tetragonal AgCsF2 in #123; DFT (PBE); bulk modulus 30 GPa